| Crystal | Space group | Functional | Result |
|---|---|---|---|
| cubic Al₁₆Ru₇Ti₆ | Fm-3m | r2SCAN | average Bader volume per Ti atom 12.8 Å3; average Bader volume per Ru atom 33.4 Å3; average Bader volume per Al atom 8.1 Å3 |
| hexagonal HfNi₂Sn | P6₃/mmc | r2SCAN | unscreened Drude ħω_p 3.62 eV; unscreened plasma energy (minimum over polarisation directions) 2.48 eV; lowest plasmon frequency 14.16 eV; solar absorptivity of the opaque material 50 %; luminous transmittance of a 10 nm thick film 29 %; width of the hyperbolic region 0.00 eV |
| monoclinic Co₃MgO₆ | C2 | r²SCAN+U | largest sphere-integrated spin magnetisation 1.04 μ_B |
| LaFeNiP2 | I-4m2 | r2SCAN | largest sphere-integrated spin magnetisation 2.27 μ_B |
| monoclinic C₁₁H₁₂O₄ | Cc | r²SCAN+rVV10 | average Bader volume per C atom 8.7 Å3; average Bader volume per H atom 5.8 Å3; average Bader volume per O atom 14.4 Å3 |
| Y4IrPd3 | Pmm2 | r2SCAN | calculated band gap 0.0 eV |
| YSc3Pd8Sn4 | R-3m | r2SCAN | single-crystal elastic constant C11 199 GPa; single-crystal elastic constant C12 106 GPa; single-crystal elastic constant C13 88.7 GPa; single-crystal elastic constant C33 162 GPa; single-crystal elastic constant C44 31.9 GPa; single-crystal elastic constant C14 19.2 GPa |
| MgIn4Bi2 | Cmmm | r²SCAN+rVV10 | small-sphere absorption in water over the 400–700 nm range 13 μm²/μm³; small-sphere absorption in water over the 700–1350 nm range 2.3 μm²/μm³ |
| orthorhombic Bi₂S₄Sn | Pnma | r²SCAN+rVV10 | energy above hull (E_hull) 21 meV per atom; cohesive energy 3.43 eV per atom; crystal density 6.37 g/cm³; E_form (SOC) -0.358 eV per atom |
| tetragonal Ge₄Ni₃RhSr₂ | P-4m2 | r2SCAN | average Bader volume per Sr atom 17.0 Å3; average Bader volume per Ni atom 15.5 Å3; average Bader volume per Rh atom 20.0 Å3; average Bader volume per Ge atom 18.7 Å3 |
| tetragonal Fe₆GaSi | P4/mmm | r2SCAN | imaginary part of the interband dielectric function at 3 eV 14; imaginary part of the interband dielectric function at 5 eV 8.1 |
| orthorhombic CuLaS₂ | Pnma | r2SCAN | density-of-states mass of conduction electrons 2.8 mₑ; effective density of states at the conduction band edge at room temperature 1.2e+20 cm⁻³; CB1–CB2 separation 0.00 eV; mh* 1.9 mₑ; mh* (DOS) 3.7 mₑ; VB effective density of states at room temperature 1.8e+20 cm⁻³ |